DFT results

## Co3TaZn2 (space group Cmmm, #65)
r2SCAN meta-GGA results
EFG Vzz (Ta): 6.75 ×10²¹ V/m²
EFG asymmetry parameter η at the Ta site: 0.23
unsigned quadrupole coupling constant (QCC) of Ta: 518 MHz
highest zero-field quadrupole resonance frequency of the Ta nuclei: 110 MHz

## Ag2Bi3NaSe6 (space group C2/m, #12)
r2SCAN+rVV10 results
Ag 4d orbital occupancy per atom: 9.9
barycentre of the filled part of the Ag 4d band referenced to the valence band edge Ev: -3.48 eV
Bi 6s orbital occupancy per atom: 2.0
barycentre of the filled part of the Bi 6s band referenced to the valence band edge Ev: -10.53 eV
Bi 6p orbital occupancy per atom: 2.3
Se 4p orbital occupancy per atom: 4.7

## Ag6O20Te4W3 (space group C2/c, #15)
r2SCAN meta-GGA results
∂Eg/∂p: -16.8 meV/GPa
calculated ∂Eg/∂(ln V): 0.86 eV
calculated direct-gap volume deformation potential aV: 0.67 eV
bulk modulus: 51.1 GPa

## O12PbPu3Tl2 (space group C2, #5)
r2SCAN meta-GGA results
hole effective mass along b: 3.8 m_0
hole effective mass along [001]: 14 m_0